zinc blende GaAs [#216], carbon incorporated on the arsenic sublattice paired with selenium incorporated on the arsenic sublattice (C(As)–Se(As)), net charge 0 e
functional: r2SCAN meta-GGA
average partial charge from Bader analysis of 4 arsenic atoms 5.2 Å away from the defect center: -0.68 e
average partial charge from Bader analysis of 2 gallium atoms 5.8 Å away from the defect center: 0.66 e
Bader effective charge of an individual As atom at a distance of 5.9 Å from the defect center: -0.67 e
average partial charge from Bader analysis of 2 gallium atoms 6.4 Å away from the defect center: 0.66 e

V substituting for Ta in amorphous Ta40W35Si25, site average
functional: RPBE on r2SCAN geometries
remark: not checked against measurements; a learned potential made the glass; only 2 sites gave a value
substitutional defect formation energy (bulk V and bulk Ta reservoirs): -0.02 eV

homogeneous gas reaction in which Hf(CH3)2I2 and Al(CH3)3 swap ligands to yield Hf(CH3)3I and Al(CH3)2I
functional: collision-limit rate theory on PBE0-D3(BJ)//ωB97X-D3(BJ)
remark: not checked against measurements; no saddle was found, and the real rate may be far lower
log10 rate constant (upper bound, cm3 molecule-1 s-1, 100 °C, high-P limit): -12.8
log10 rate constant (upper bound, cm3 molecule-1 s-1, 200 °C, high-P limit): -11.9
log10 rate constant (upper bound, cm3 molecule-1 s-1, 300 °C, high-P limit): -11.3
log10 rate constant (upper bound, cm3 molecule-1 s-1, 400 °C, high-P limit): -10.9

hexagonal La2O3 [P-3m1], Zr on La's site next to interstitial H, charge +2, C1 symmetry, local vibrational mode: the 2nd highest of 3 found about its light atoms, a bend or wag of H across its bond to O
functional: r2SCAN meta-GGA
remark: the structure may be metastable in r2SCAN; further local modes may be missing
Δω_harm (H→D at the defect): -308.3 1/cm
harmonic frequency ratio r = ω(H)/ω(D) for deuterium substitution of the defect's hydrogen: 1.393

wurtzite Al0.75Sc0.25N co-doped with Ca (8.33% of cation sites) and Ti (8.33% of cation sites), 0 GPa, one Al28Sc12Ti4Ca4N48 quasirandom supercell, lowest of the unconstrained ferroelectric switching paths found, 48 formula units
functional: r2SCAN meta-GGA
remark: not checked against measurements
barrier height for polarization switching: 59.2 meV per formula unit

ZrSiO4 [I41/amd], P on Si's site next to interstitial H, in its lowest form at each charge
functional: DD-r2SCAN
remark: the pair may not be bound; not checked against measurements
lowest eigenvalue of the elastic dipole tensor in charge state +2, with the Fermi level at the VBM (positive for lattice expansion): -2.0 eV
middle principal elastic dipole moment at charge +2, Fermi level at VBM (sign convention: positive expands the crystal): -0.2 eV
largest eigenvalue of the defect force-dipole tensor at charge +2, with the Fermi level at the valence band edge (positive when the defect expands the lattice): 5.7 eV

aqueous [Cu(C2H2N3)(C2H3N3)(H2O)3]⁺, square pyramidal, doublet, ligand bound by 2 ring N, protonated at ring N; ligand, in any protonation state: 1,2,4-triazole
functional: B3LYP-D4/C-PCM with no outer waters
d(O–H) of the most positively charged hydrogen: 0.972 angstrom
ZPVE: 485.7 kJ mol⁻¹
CN_Cu: 5

cubic TiC [#225], one N atom captured by the Ti monovacancy, N with 5 Ti in its coordination shell, host C pushed out of the lattice sites
functional: r2SCAN meta-GGA
remark: not checked against measurements; the lowest interstitial has a host atom off its site, which may take a high barrier to reach; in the undisturbed crystal it would dissolve less, bind to vacancies much more strongly and perhaps move faster; the lone vacancy reconstructs, with host C displaced off the lattice sites
interstitial N–vacancy binding energy without zero-point correction (positive = attractive): 3.42 eV
ZPE-corrected binding energy of interstitial nitrogen to the vacancy (positive for attraction): 3.42 eV

indium gallium oxide (amorphous, 1 In per 2 Ga), In atom (bonded to 5 O; 3.99 Å from the defect) at an O vacancy holding one H (charge +1; as H on metal; the missing O was bonded to 3 Ga; nearest metals Ga at 1.6 Å, Ga at 2.8 Å, Ga at 2.9 Å, In at 3.1 Å and Ga at 3.5 Å)
functional: r2SCAN meta-GGA
remark: such values missed their lab check, which had only other elements; a learned potential made the glass; the sign means little, as η is near 1
C_Q(¹¹⁵In): 303 MHz
EFG tensor asymmetry: 0.93

O interstitial in amorphous In-Zn-O (In:Zn = 1:3), at a site where it sits at charge 0 as a peroxide ion, one O bonded to Zn at 1.98 and 2.00 Å, the other O to Zn at 1.99 Å and In at 2.14 Å, EF at the CBM, referenced to ½O2
functional: r2SCAN meta-GGA
remark: a learned potential made the glass; not checked against measurements, and a related check on crystals missed; one site in one model; includes a lasting rearrangement of the glass
E_f (q = -2): -0.22 eV

O vacancy near the interface of amorphous SiO2 on monolayer MoS2, 4.5 Å into the amorphous SiO2 from interface 1, total charge +1, reaction: Si-H-Si → Si-Si + H on a nearby anion
functional: HISS + transition-state theory with a kT/h prefactor
remark: one path at one site in one model; the products have a lower arrangement; not checked against measurements
log10 kr (s⁻¹, ZPE-corrected, T = 125 °C): -7.1
log10 kr (s⁻¹, ZPE-corrected, T = 400 °C): 1.3

Al2O3/Al0.25Ga0.75N(0001) interface, N atom (bonded to 3 Al at 1.81 to 1.82 Å; 0.0 Å from the defect's centre; 1.3 Å into the Al0.25Ga0.75N from the interface at the N face (000-1) of Al0.25Ga0.75N) at an N dangling bond (backed by three Al) (charge -1; 1.3 Å into the Al0.25Ga0.75N from the interface at the N face (000-1) of Al0.25Ga0.75N) in a stack
functional: r2SCAN ΔSCF on HSE06 geometries
remark: atoms' shifts narrowly missed their lab check; one small model of the interface; the glass has partly ordered
defect-induced shift in the N 1s binding energy of the same atom: -2.86 eV

Al,H-codoped polar orthorhombic HfO2 (Pca2₁) with Al on 6.25% of cation sites and H on 3.12% of anion sites, no applied stress, random alloy modelled by one Hf30Al2O62H2 SQS, single-domain, axis convention: 1 the longest axis, 3 parallel to P on the fluorite-referenced branch
functional: DFT-LDA
remark: not checked against measurements
33 component of the piezoelectric strain tensor d: -3.4 pm/V
31 component of the piezoelectric strain tensor d: -2.2 pm/V
32 component of the piezoelectric strain tensor d: -2.0 pm/V
15 component of the piezoelectric strain tensor d: -3.0 pm/V
24 component of the piezoelectric strain tensor d: 7.4 pm/V
piezoelectric strain coefficient d33,f of a laterally clamped film, along c: -4.79 pm/V

indium zinc oxide (amorphous, 2 In per 1 Zn), O atom (neighbours Zn at 1.92 Å (which has 4 O), Zn at 2.02 Å (5 O), In at 2.15 Å (5 O), In at 2.23 Å (6 O)), defect-free, melt-quenched sample 7
functional: r2SCAN meta-GGA
remark: not checked against measurements; a learned potential made the glass
O 1s BE shift (initial state only) vs. mean O BE of the defect-free film: 0.34 eV

bixbyite In2O3 [Ia-3], Ti on In's site next to a vacancy of In, on the In site with 6 O neighbours at a mean 2.18 Å and the In site with 6 O neighbours at a mean 2.19 Å, net spin 1 μB at charge -1 and 0 μB at charge -2, in a metastable form at charge -1
functional: HISS
remark: one charge is never the lowest (negative U); the host also self-traps holes; from an extrapolated curve; such barriers missed their lab check, and real ones can be far lower
Eb,p (classical, CC diagram, q = -2 before capture): 0.14 eV

wurtzite AlN [#186], zirconium incorporated on the aluminum sublattice paired with zirconium incorporated on the aluminum sublattice (Zr(Al)–Zr(Al)), charge -1, spin 1/2, about Cs symmetry, nucleus: Zr with 5 N at 2.11 to 2.62 Å, part of the defect and with the most spin
functional: DD-PBE0 on HSE06 geometries
atomic spin population (Voronoi partitioning): 0.351 electrons

Si(100)-(2×1), with one H on each dimer atom, band of the C-H stretch of CH2 bonded to C and N (the 2nd highest in wavenumber of 4 such; 3 modes per cell) at the reacting site after the step Si-H* + Hf(NEt2)4 → Si-Hf(NEt2)3* + HNEt2, 1.2 nm² cell
functional: GGA-PBEsol
remark: not checked against measurements; the product may have lower forms; rough, from few k-points
per-cell infrared absorption intensity summed over x and y in the surface plane: 170 km/mol

reaction H2O2* → 2 OH* on Rh(111) precovered with 1.3 hfac per nm², 1.57 nm² cell, hfac: hexafluoroacetylacetonate
functional: optB88-vdW//rev-vdW-DF2
remark: the same calculation in rev-vdW-DF2 missed its lab check on clean surfaces' barriers; the saddle is mainly another motion than the bond's breaking
Ea of the reverse step, with the products adsorbed apart as the reference: 2.79 eV

SiI2N(C(CH3)(NCH(CH3)2))(CH(CH3)2) adsorbed on Ni/Si-terminated NiSi(010) (axes b < a < c)
functional: optB88-vdW//rev-vdW-DF2
remark: the same calculation in rev-vdW-DF2 missed its lab check; some starts fell apart, so it may be short-lived
formation energy against CH4(g), NH3(g), SiH4(g), HI(g) and H2(g): 2.23 eV

interstitial Li in amorphous Ni50Ta50, inserted into the largest voids, then relaxed, average over sites
functional: PBEsol on r2SCAN geometries
remark: not checked against measurements; a learned potential made the glass
heat of solution relative to bulk Li: 1.16 eV
solution energy at the transition state of the lowest-barrier hop (bulk Li reference): 2.34 eV

fluorinated monoclinic HfO2(001), with 7.6 bridging F per nm², O atom (bonded to C, and to Hf of the surface) of intact adsorbed acetic acid, coverage 0.95 per nm²
functional: r2SCAN on r2SCAN+rVV10 geometries
remark: one of several forms of this termination; the surface is metastable, as it has a lower form
O Bader charge (ground state): -1.25 e
Bader charge of O with the core hole (hole charge included): -0.72 e
adsorbate's uptake of Bader electrons in response to core ionisation (overstates the charge transfer): 0.16

bare (1-102)-oriented α-Al2O3 surface, etch step (*F)2(*O)(*OH)2AlF → the surface without it + AlF3(g) (AlF3 leaving; once the site has reacted with 3 HF), simulation cell of 1.22 nm²
functional: r2SCAN+rVV10
remark: not checked against measurements; it's only for a move to another site; other bonds change too
ΔE_rxn to the adsorbed (pre-desorption) products: 0.42 eV

wurtzite GaN [P63mc], Ca on Ga's site next to a vacancy of Ga, net spin 0 μB at charge 0 and 1 μB at charge -1
functional: DD-r2SCAN
remark: a lower electronic state was found; such values missed their lab check
relaxation energy in charge state 0, from the equilibrium geometry of charge state -1: 1.00 eV
S (q = 0, from the q = -1 geometry): 22
effective phonon energy ħΩ in charge state 0, along the 0/-1 configuration coordinate: 41 meV
relaxation energy in charge state -1, from the equilibrium geometry of charge state 0: 1.03 eV
S (q = -1, from the q = 0 geometry): 24
effective phonon energy ħΩ in charge state -1, along the 0/-1 configuration coordinate: 39 meV

a-Ga2O3, O atom (bonded to 3 Ga; 2.25 Å from the defect) at an O vacancy (charge +2; the missing O was bonded to 3 Ga; nearest metals Ga at 1.9 Å, Ga at 2.2 Å, Ga at 2.9 Å, Ga at 3.0 Å and Ga at 3.2 Å)
functional: LAK on r2SCAN geometries
remark: such values missed their lab check; a learned potential made the glass; includes a lasting rearrangement of the glass
¹⁷O C_Q: 5.36 MHz

reaction Si2Cl6* → 2 SiCl3* on Si-terminated PtSi(011) (axes b < a < c) precovered with 17.7 Pt per nm², in-plane cell area 1.58 nm²
functional: harmonic transition-state theory on RPBE//rev-vdW-DF2
remark: a lower path, on which other bonds change too, may exist; only an estimate, as no saddle converged; may be too fast, as any rise to the separated fragments isn't counted; the reactant is unbound in this method, so this means little
log10(kf/s⁻¹) at 200 °C: 3.0
log10(kf/s⁻¹) at 300 °C: 4.8
log10(kf/s⁻¹) at 400 °C: 6.0

polar orthorhombic HfO2 (space group 29) with cation-site Be at 3.12% and compensating O vacancies on 1.56% of the O sublattice, (001) thin film, in-plane biaxial strain 0%, one Hf31BeO63 quasirandom supercell, homogeneous ferroelectric switching along the Pbcm path in which O²⁻ penetrates the cation planes
functional: r2SCAN+rVV10
remark: not checked against measurements
barrier height for polarization switching: 171.8 meV per formula unit
end-point energy difference of the switching path (final minus initial) at fixed dopant arrangement: 14.8 meV per formula unit
half the switched polarization along c: 70.4 μC/cm²

InP [P63mc], wurtzite structure
functional: RPBE
unit-cell edge length a: 4.248 angstrom
unit-cell edge length c: 6.967 angstrom

reaction HCOOH* → COOH* + H* on Ru(10-15) precovered with 0.6 p-cymene per nm², 1.69 nm² cell, cymene: p-cymene
functional: r2SCAN+rVV10//rev-vdW-DF2
remark: the same calculation in rev-vdW-DF2 missed its lab check on clean surfaces' barriers; the search may have missed a lower arrangement of the layer; the clean surface was searched harder than the layer; the clean surface's value is doubtful; the clean surface's cell may differ in width
transition-state destabilization relative to the clean surface, both energies referenced to the gas (positive = less stable): 0.15 eV

bond-breaking step IrF6* → IrF5* + fluorine adatom on iridium (211) with a preadsorbed CH3 density of 6.4 nm⁻², in-plane cell area 1.09 nm²
functional: RPBE//rev-vdW-DF2
transition-state energy relative to the adsorbed reactant: 0.62 eV
apparent activation energy relative to the gas-phase reactant: -0.03 eV

Ti substituting for Al at the coincidence interface of Al-terminated θ-CuAl2(001) with two sheets of graphene, a single solute atom per 1.08 nm², 3:20 in-plane cell ratio, misoriented by 15°, graphene strained 3.5%/-0.4%
functional: rev-vdW-DF2
remark: not checked against measurements; an idealized interface, with no sites tried inside the graphene
E_seg at the most stable segregation site, relative to a substitutional site in bulk CuAl2 (negative if bound): 0.09 eV

amorphous SiO2 with 4.1 OH per nm², C atom (in a molecule with no bond to the surface; bonded to 3 H and Si; one of 3 alike) of intact adsorbed SiMe3(OH), coverage 0.69 per nm²
functional: r2SCAN+rVV10
remark: one small patch, and a learned potential made the glass; the surface is metastable, as it has a lower form
bond distance R(C–H): 1.09 angstrom
bond distance R(C–Si): 1.86 angstrom
height h above the top non-H atom of the adsorbate-free slab: 0.6 angstrom

TiAlN2 [I41/amd], C trapped at a vacancy of Ti, C next to 1 N, one Al atom moved from its own site to a site of Ti, host N displaced off the lattice sites
functional: r2SCAN meta-GGA
remark: rough, from a coarse k-mesh
Ω_rel: 8.2 Å^3